{"formula": "monoclinic HfO2", "case": "S_O-Mg_Hf complex, charge +2, on the O site with 3 Hf at 2.04 to 2.14 Å, atom: Hf with 6 O at 2.02 to 2.24 Å and 1 S at 2.64 Å, 2.3 Å from the defect", "xc": "r²SCAN", "Bader charge of Hf (ground state) [e]": 2.57, "change in the Bader charge of Hf (from the perfect crystal) [e]": -0.08}